Cu₅V₂O₁₀ (space group P2₁/c) (gap: own, wavelength: 263, period: 136, width: 41, height: 204) was studied in Meep, on r²SCAN+U, where its wire grid's extinction ratio at 263 nm equals 46.4 dB and its wire grid's transmittance at 263 nm equals 27 %.